cubic Cs2AgYCl6 (Fm-3m), on the lattice of Cs2AgSbCl6 / B3PW91 / calculated band-gap energy 5.67 eV
tetragonal YTiAl (P4/nmm), on the lattice of YHfAl / HSE12s+SOC / DOS within ~0.2 eV of E_F 0.836 states/eV per atom
rhombohedral ScSbNi2O6 (R3), -0.5% biaxial strain in the (11-20) plane / GW (G0W0@r²SCAN) (remark: not the ground state) / calculated band-gap energy 4.05 eV
tetragonal Pd4S (tetrapalladium sulfide) (P-42_1c) / HSE03 (remark: without LO-TO splitting) / highest Γ-point phonon frequency 340 1/cm
tetragonal ScMnAsO (P4/nmm), +0.5% biaxial strain in the (001) plane / PBEsol+SOC / magnetic moment 0.44 μ_B/atom
Hf2NbIn (P4/mmm) / PBEsol (remark: without LO-TO splitting) / highest Γ-point phonon frequency 181 1/cm
hexagonal Sr2PtCuAs2 (P-6m2) / PET-MAD-S 1.6 (machine-learned potential) / bulk modulus 64 GPa
monoclinic Cu2Ga2STe3 (C2), +2% biaxial strain in the (001) plane / HSE06 (remark: without LO-TO splitting) / highest Γ-point phonon frequency 295 1/cm
monoclinic CaBiS3 (C2/m) / LDA / direction-averaged hole mass m_h (harmonic mean) 0.386 m₀
Ba2RuH6 (Fm-3m) / r²SCAN / direction-averaged hole mass m_h (harmonic mean) 4.777 m₀
rhombohedral Cs2MgC2O6 (R-3m) / HSE06 / calculated minimum direct energy gap 4.809 eV
trigonal YScInN3 (P3m1) / SG4 / bulk modulus 186 GPa